Calculated properties

trigonal CaSi2SrZn2 (P-3m1), neutral V_Si defect, 24 atoms/cell by r2SCAN => average outward displacement of the defect's nearest neighbors 0.085 Å, largest displacement magnitude among host-lattice atoms 0.086 Å
cubic Cr4IrMo (F-43m), neutral Mo_Ir defect, 24 atoms/cell by r2SCAN => average outward displacement of the defect's nearest neighbors 0.010 Å, largest displacement magnitude among host-lattice atoms 0.019 Å
orthorhombic CaO2Zn (Pnma), neutral V_O defect (6-fold site), 32 atoms/cell by r2SCAN (remark: doubtful: the result may have an error that comes from the set-up or the analysis) => average outward displacement of the defect's nearest neighbors -0.043 Å
monoclinic As5PY6 (C2/m), neutral V_As defect (site 3 of 3), 36 atoms/cell by r2SCAN => average outward displacement of the defect's nearest neighbors 0.053 Å, largest displacement magnitude among host-lattice atoms 0.057 Å